DFT results

Crystal, Symmetry, Functional, Result
Y2AlSi2, Immm, GGA-PBE, spin polarization P of the electric current (P < 0 for minority spin) 0.0 %
Mo3NiB3, Cmcm, r2SCAN+rVV10, spin polarization P of the electric current (P < 0 for minority spin) 0.0 %; rms Fermi velocity 4.02 10⁵ m/s; minimum plasma frequency over all directions 3.52 eV; product of bulk resistivity and electron mean free path 14.8 10⁻¹⁶ Ω m²; best-axis ρλ product 13.7 10⁻¹⁶ Ω m²; resistivity times electron mean free path along the axis where the product is largest 15.5 10⁻¹⁶ Ω m²
AlHf4N3, P63/mmc, r²SCAN, spin polarization P of the electric current (P < 0 for minority spin) 0.0 %; minimum plasma frequency over all directions 2.90 eV; maximum plasma frequency over all directions 3.27 eV; product of bulk resistivity and electron mean free path 25.8 10⁻¹⁶ Ω m²; best-axis ρλ product 23.3 10⁻¹⁶ Ω m²; resistivity times electron mean free path along the axis where the product is largest 27.2 10⁻¹⁶ Ω m²
ScVNi6, P63/mmc, r²SCAN, spin polarization P of the electric current (P < 0 for minority spin) 9 %; minimum plasma frequency over all directions 1.44 eV; maximum plasma frequency over all directions 2.60 eV; product of bulk resistivity and electron mean free path 34.3 10⁻¹⁶ Ω m²; best-axis ρλ product 27.0 10⁻¹⁶ Ω m²; resistivity times electron mean free path along the axis where the product is largest 74.6 10⁻¹⁶ Ω m²
ScNiSi3, Cmmm, r²SCAN, spin polarization P of the electric current (P < 0 for minority spin) 0.0 %; minimum plasma frequency over all directions 2.58 eV; maximum plasma frequency over all directions 4.86 eV; product of bulk resistivity and electron mean free path 19.4 10⁻¹⁶ Ω m²; best-axis ρλ product 14.7 10⁻¹⁶ Ω m²; resistivity times electron mean free path along the axis where the product is largest 47.6 10⁻¹⁶ Ω m²
CsAuCl3, P2/m, r²SCAN, spin polarization P of the electric current (P < 0 for minority spin) 0.0 %; minimum plasma frequency over all directions 0.07 eV; highest plasma energy ħω_p calculated with r2SCAN 5.10 eV; product of bulk resistivity and electron mean free path 57.4 10⁻¹⁶ Ω m²; best-axis ρλ product 19.4 10⁻¹⁶ Ω m²; rms Fermi velocity 10.28 10⁵ m/s
Tc3Fe2RuGe2, P-4m2, r²SCAN, spin polarization P of the electric current (P < 0 for minority spin) 49 %; minimum plasma frequency over all directions 3.97 eV; maximum plasma frequency over all directions 4.36 eV; product of bulk resistivity and electron mean free path 11.0 10⁻¹⁶ Ω m²; best-axis ρλ product 10.5 10⁻¹⁶ Ω m²; resistivity times electron mean free path along the axis where the product is largest 12.0 10⁻¹⁶ Ω m²
La3Cu4P4O2, I4/mmm, r2SCAN+rVV10, spin polarization P of the electric current (P < 0 for minority spin) 0.0 %; rms Fermi velocity 4.11 10⁵ m/s; minimum plasma frequency over all directions 1.03 eV; product of bulk resistivity and electron mean free path 32.9 10⁻¹⁶ Ω m²; best-axis ρλ product 24.1 10⁻¹⁶ Ω m²; resistivity times electron mean free path along the axis where the product is largest 123.9 10⁻¹⁶ Ω m²
Pd6Tl2B, Fm-3m, r²SCAN, spin polarization P of the electric current (P < 0 for minority spin) 0.0 %
Ca3PbN, Pnma, r2SCAN+rVV10, spin polarization P of the electric current (P < 0 for minority spin) 0.0 %; rms Fermi velocity 9.00 10⁵ m/s; minimum plasma frequency over all directions 0.28 eV; product of bulk resistivity and electron mean free path 60.1 10⁻¹⁶ Ω m²; best-axis ρλ product 20.8 10⁻¹⁶ Ω m²; highest plasma frequency ω_p in any direction 5.23 eV
NdIrPt2Be2, P6/mmm, r2SCAN+rVV10, spin polarization P of the electric current (P < 0 for minority spin) 0.0 %; rms Fermi velocity 6.54 10⁵ m/s; minimum plasma frequency over all directions 3.35 eV; product of bulk resistivity and electron mean free path 14.0 10⁻¹⁶ Ω m²; best-axis ρλ product 7.3 10⁻¹⁶ Ω m²; resistivity times electron mean free path along the axis where the product is largest 26.1 10⁻¹⁶ Ω m²
NaCu2S2, P-3m1, r²SCAN, spin polarization P of the electric current (P < 0 for minority spin) 0.0 %